Calculated properties

Cs$_{2}$Sn$_{2}$O$_{3}$ [R-3m, No. 166] by r²SCAN+rVV10 → ρ 5.16 g/cc, decomposition energy (negative if stable) 16 meV atom⁻¹, E$_{coh}$ 4.05 eV atom⁻¹; vs expt.: Cs2Sn2O3 (orthorhombic, Pnma): density 4.84 g/cm³
Th2Ni17-type Lu$_{2}$Co$_{17}$ by DFT (r2SCAN) → ρ 9.61 g/cc, decomposition energy (negative if stable) -4 meV atom⁻¹, E$_{coh}$ 4.77 eV atom⁻¹, DOS at E$_{F}$ 0.85 per eV per atom; vs expt.: density 9.29 g/cm³ (Th2Ni17 type, X-ray density)
NaPdAu [Imma, No. 74] by DFT (r2SCAN) → ρ 9.52 g/cc, E$_{coh}$ 3.21 eV atom⁻¹, DOS at E$_{F}$ 0.38 per eV per atom
RbLi2Br3 [Cc, #9] by r²SCAN+rVV10 → ρ 3.23 g/cc, decomposition energy (negative if stable) 54 meV atom⁻¹, E$_{coh}$ 3.19 eV atom⁻¹
Nb4Ir4Ga5 [P-43m] by DFT (r2SCAN) → ρ 11.08 g/cc, decomposition energy (negative if stable) 16 meV atom⁻¹, E$_{coh}$ 5.80 eV atom⁻¹, DOS at E$_{F}$ 0.51 per eV per atom
Rb2HgPtF6 [Fm-3m] by DFT (r2SCAN) → ρ 5.51 g/cc, decomposition energy (negative if stable) 133 meV atom⁻¹, E$_{coh}$ 3.33 eV atom⁻¹
FeRhF$_{8}$ [C2/m, No. 12] by r²SCAN+U → ρ 3.34 g/cc, decomposition energy (negative if stable) 4 meV atom⁻¹
CsNaZnO$_{2}$ [C2/c, No. 15] by DFT (r2SCAN) → ρ 5.09 g/cc, decomposition energy (negative if stable) -13 meV atom⁻¹, E$_{coh}$ 3.28 eV atom⁻¹
Hf$_{3}$InN [Cmcm, No. 63] by DFT (r2SCAN) → ρ 12.49 g/cc, decomposition energy (negative if stable) -33 meV atom⁻¹, DOS at E$_{F}$ 0.41 per eV per atom
Ir3Si2 [P-3m1] by DFT (r2SCAN) → ρ 14.90 g/cc, decomposition energy (negative if stable) -83 meV atom⁻¹, E$_{coh}$ 6.82 eV atom⁻¹, DOS at E$_{F}$ 0.20 per eV per atom; vs expt.: Ir3Si2 (hexagonal, P63/mmc): density 15.22 g/cm³
Ba2TiReO6 [Pmma] by r²SCAN+U → ρ 7.75 g/cc
Ca$_{2}$AlMoO$_{6}$ [P2$_{1}$/c, No. 14] by r²SCAN+U → ρ 4.55 g/cc, decomposition energy (negative if stable) 8 meV atom⁻¹
Sr$_{3}$CrO$_{5}$ [Pmmm, No. 47] by r²SCAN+U+rVV10 → ρ 5.29 g/cc, decomposition energy (negative if stable) 8 meV atom⁻¹, DOS at E$_{F}$ 0.14 per eV per atom
Cs$_{2}$NaGaSb$_{2}$ [Ibam, No. 72] by DFT (PBE) → ρ 4.30 g/cc, decomposition energy (negative if stable) -32 meV atom⁻¹, E$_{coh}$ 2.22 eV atom⁻¹
Mn3Fe2O2F8 [P21] by r²SCAN+U → ρ 4.15 g/cc, decomposition energy (negative if stable) 24 meV atom⁻¹
MnOF$_{2}$·2H$_{2}$O [C2/m, No. 12] by r²SCAN+rVV10 → ρ 2.97 g/cc, decomposition energy (negative if stable) 62 meV atom⁻¹, E$_{coh}$ 3.90 eV atom⁻¹
inverse spinel nickel ferrite [Imma, No. 74] by r²SCAN+U → ρ 5.34 g/cc, decomposition energy (negative if stable) -29 meV atom⁻¹; vs expt.: NiFe2O4 (Fd-3m): density 5.38 g/cm³ (theoretical (fully dense) density)
Ce2Co3Al [R-3m] by DFT (PBE) → ρ 8.39 g/cc, decomposition energy (negative if stable) 51 meV atom⁻¹, E$_{coh}$ 4.87 eV atom⁻¹, DOS at E$_{F}$ 1.31 per eV per atom
ReO$_{2}$I$_{2}$ [P4/mmm, No. 123] by r²SCAN+rVV10 → ρ 6.15 g/cc, decomposition energy (negative if stable) 77 meV atom⁻¹, E$_{coh}$ 4.26 eV atom⁻¹, DOS at E$_{F}$ 0.74 per eV per atom
lithium zirconium nitride [P-3m1, No. 164] by DFT (r2SCAN) → ρ 4.38 g/cc, decomposition energy (negative if stable) -114 meV atom⁻¹, E$_{coh}$ 5.00 eV atom⁻¹
lead chloride iodide [Pnma, No. 62] by r²SCAN+rVV10 → ρ 6.79 g/cc, decomposition energy (negative if stable) -6 meV atom⁻¹, E$_{coh}$ 3.06 eV atom⁻¹
CrNbF6 [P-1] by r²SCAN+rVV10 → ρ 4.07 g/cc, decomposition energy (negative if stable) 69 meV atom⁻¹, E$_{coh}$ 5.05 eV atom⁻¹
VTc [Fd-3m, No. 227] by DFT (r2SCAN) → ρ 8.95 g/cc, decomposition energy (negative if stable) 174 meV atom⁻¹, E$_{coh}$ 5.74 eV atom⁻¹, DOS at E$_{F}$ 0.46 per eV per atom
cesium tetraiodocadmate [I-42m, No. 121] by DFT (r2SCAN) → ρ 4.14 g/cc, decomposition energy (negative if stable) 34 meV atom⁻¹, E$_{coh}$ 2.40 eV atom⁻¹